Simulation summary

Crystal; Space group; System; Theory; Mean atomic volume [Å^3/atom]
FePtPdNi; Pmmm; -2.4% biaxial strain in the (100) plane; GGA-PBEsol; 13
HgZnSeTe; R3m; -; GGA-PBEsol; 28